orthorhombic GaIrSc in Pnma, (001)-oriented surface, 11.2-Å-thick slab / r²SCAN / density of states within about 0.2 eV of the Fermi energy 0.550 states/eV per atom
AlSe2Y3, (001)-oriented film, slab thickness of about 13 Å, indexed in the ordered cell, Y atoms nearest the surface replaced with La / r²SCAN / density of states within about 0.2 eV of the Fermi energy 0.181 states/eV per atom
tetragonal Pd4Ti4Zn in I4/mmm, (001)-oriented surface, 5.7-Å-thick slab / r²SCAN / density of states within about 0.2 eV of the Fermi energy 1.072 states/eV per atom
rhombohedral CuGa4Ni2Y in R-3m / PBEsol / density of states within about 0.2 eV of the Fermi energy 0.426 states/eV per atom
orthorhombic AgAl4Co2Ni in Cmmm, (100)-oriented surface, 9.1-Å-thick slab / r²SCAN / density of states within about 0.2 eV of the Fermi energy 0.454 states/eV per atom
tetragonal Au5CuSn4 in I4, (110)-oriented surface, 17.8-Å-thick slab / BLYP / density of states within about 0.2 eV of the Fermi energy 0.388 states/eV per atom
tetragonal Fe3Mn2Ni3Pt2 in P4mm, (110)-oriented surface, 5.5-Å-thick slab / HSEsol (remark: not the ground state; doubtful) / density of states within about 0.2 eV of the Fermi energy 0.289 states/eV per atom / spin polarization around the Fermi energy -15.84 %
tetragonal Ge2MoZr2 in P4/mbm, (101)-oriented surface, 9.9-Å-thick slab / HSE06 / density of states within about 0.2 eV of the Fermi energy 0.427 states/eV per atom
tetragonal Ni2Si2Ti in P4/nmm / WC / density of states within about 0.2 eV of the Fermi energy 0.586 states/eV per atom
MgVN2 in R-3m, (10-10) surface, 4.2 Å film / r2SCAN+D3(BJ)-ATM / density of states within about 0.2 eV of the Fermi energy 0.256 states/eV per atom / spin polarization around the Fermi energy 99.14 % / maximum local spin moment 1.077 μ_B
hexagonal BaIrO3 in P63mc / PBEsol / density of states within about 0.2 eV of the Fermi energy 0.517 states/eV per atom
orthorhombic Ge2La3Ni3 in Cmcm, (110)-oriented surface, 7.8-Å-thick slab / optB88-vdW / density of states within about 0.2 eV of the Fermi energy 0.738 states/eV per atom
TiCoGeSi in Pmn21, (100) surface, 7.6 Å film / v2-sregTM / density of states within about 0.2 eV of the Fermi energy 0.723 states/eV per atom
YZn3, (001)-oriented film, roughly 10 Å in thickness, outermost Zn sites occupied by Cd / optB88-vdW (remark: doubtful) / density of states within about 0.2 eV of the Fermi energy 0.538 states/eV per atom
Hf4TiC5 in I4/m / OFR2 / density of states within about 0.2 eV of the Fermi energy 0.130 states/eV per atom
trigonal Au7In6Sb2 in P-3m1, (0001)-oriented surface, 18.7-Å-thick slab / r2SCAN+SOC (remark: doubtful) / density of states within about 0.2 eV of the Fermi energy 0.384 states/eV per atom
trigonal AuCuPd6Sn4 in P-3m1, (10-10)-oriented surface, 11.7-Å-thick slab / rev-vdW-DF2 / density of states within about 0.2 eV of the Fermi energy 0.433 states/eV per atom
tetragonal NiPt in I41/amd, (001)-oriented surface, 3.8-Å-thick slab / HSE06 / density of states within about 0.2 eV of the Fermi energy 0.451 states/eV per atom / spin polarization around the Fermi energy -43.15 % / maximum local spin moment 1.292 μ_B
rhombohedral C4Ta2WZr in R3m, (11-20)-oriented surface, 6.3-Å-thick slab / HSE06 / density of states within about 0.2 eV of the Fermi energy 0.308 states/eV per atom
tetragonal Al5Co2CuRu2 in P4/mmm, (110)-oriented surface, 8.4-Å-thick slab / HSE06 / density of states within about 0.2 eV of the Fermi energy 0.368 states/eV per atom
NbMo8 in I4/mmm, (110) surface, 20.0 Å film / PBEsol / density of states within about 0.2 eV of the Fermi energy 0.679 states/eV per atom
tetragonal CuScY in P4/nmm, (101)-oriented surface, 11.1-Å-thick slab / r2SCAN+SOC / density of states within about 0.2 eV of the Fermi energy 1.048 states/eV per atom
rhombohedral CoPt2Rh in R-3m, (11-20)-oriented surface, 6.7-Å-thick slab / PBEsol / density of states within about 0.2 eV of the Fermi energy 1.629 states/eV per atom / spin polarization around the Fermi energy -13.22 % / maximum local spin moment 2.032 μ_B
tetragonal CaZn5Zr4 in P4/mmm / OFR2 / density of states within about 0.2 eV of the Fermi energy 0.408 states/eV per atom
MnNi3Ga, (110) film, about 8 Å thick (on the ordered crystal's own axes) / HISS / density of states within about 0.2 eV of the Fermi energy 0.244 states/eV per atom / spin polarization around the Fermi energy 5.39 % / maximum local spin moment 4.229 μ_B
Ag3Cu7 in Pmmm, (110) surface, 8.1 Å film / WC (remark: doubtful) / density of states within about 0.2 eV of the Fermi energy 0.302 states/eV per atom
UPdSn in P63/mmc, (10-10) surface, 8.5 Å film / HSE06 / density of states within about 0.2 eV of the Fermi energy 0.423 states/eV per atom / spin polarization around the Fermi energy 17.72 % / maximum local spin moment 2.443 μ_B
cubic CrFe2V in F-43m, (110)-oriented surface, 6.0-Å-thick slab / PBEsol (remark: doubtful) / density of states within about 0.2 eV of the Fermi energy 1.041 states/eV per atom / spin polarization around the Fermi energy 0.62 % / maximum local spin moment 1.996 μ_B
Al3Ga2Zr, (001)-oriented film, slab thickness of about 12 Å, indexed in the ordered cell, Al atoms nearest the surface replaced with Ge / PBEsol / density of states within about 0.2 eV of the Fermi energy 0.421 states/eV per atom
monoclinic B2FeNi in P21/m / r²SCAN / density of states within about 0.2 eV of the Fermi energy 0.390 states/eV per atom
hexagonal IrScY in P-62m, (10-10)-oriented surface, 18.3-Å-thick slab / HLE17 / density of states within about 0.2 eV of the Fermi energy 1.173 states/eV per atom
monoclinic HfSe6TiV in Cm, isolated sheet, 2L / rVV10 / density of states within about 0.2 eV of the Fermi energy 0.492 states/eV per atom / spin polarization around the Fermi energy 77.04 % / maximum local spin moment 1.195 μ_B